| Formula | Symmetry | System | Method | Remark | Formation energy [eV] |
|---|---|---|---|---|---|
| Mg2PdAu4Zn | P4/mmm, No. 123 | Pd(Au)^{0}, pure-element reservoirs, 32-atom supercell | r2SCAN meta-GGA | doubtful | -0.30 |
| Ag8CuIn3 | P3m1 | neutral Ag vacancy (site 6 of 8), 48-atom cell, from the pure elements | DFT-LDA | doubtful: it includes the strain energy of another functional's geometry | 0.79 |
| CuGa4AlO8 | F-43m, No. 216 | V(Ga)^{0}, pure-element reservoirs, 28-atom supercell | MACE-MPA-0 (machine-learned potential) | - | 3.80 |
| Ti3Ru8Al5 | I4mm, No. 107 | V(Al)^{0} (site 5 of 5), pure-element reservoirs, 32-atom supercell | r2SCAN meta-GGA | - | 4.62 |